DFT results

[rSCAN] GaInSb2 in P3m1, Si substituting for Ga, 25% Si: density of states within about 0.4 eV of the Fermi level = 0.182 states/eV per atom
[DFT (PBE)] RuIrSi4 in P4/mmm, substitutional Au on the Ru site, substituted fraction x = 1/4: density of states within about 0.4 eV of the Fermi level = 0.430 states/eV per atom
[r2SCAN meta-GGA] B27 TiSi, neutral Si vacancy, 32-atom host supercell: density of states within about 0.4 eV of the Fermi level = 0.523 states/eV per atom
[DFT (PBEsol)] KCd13 in Fm-3c, substitutional In on the Cd site (12-fold site), substituted fraction x = 1/26 (remark: doubtful: the k-mesh, or the interpolation on it, may be too coarse): density of states within about 0.4 eV of the Fermi level = 0.225 states/eV per atom
[WC] L11 NiCu, neutral Cu vacancy, 32-atom host supercell (remark: doubtful): density of states within about 0.4 eV of the Fermi level = 0.987 states/eV per atom
[DFT (PBE)] rutile-type RuO2, substitutional F on the O site, dopant: F, 6.25%: density of states within about 0.4 eV of the Fermi level = 0.620 states/eV per atom
[DFT (PBEsol)] Ag5CuSn2 in Pm: density of states within about 0.4 eV of the Fermi level = 0.264 states/eV per atom
[DFT (PBE)] PtPdSi in I-4m2, neutral Pt vacancy, 24-atom host supercell: density of states within about 0.4 eV of the Fermi level = 0.407 states/eV per atom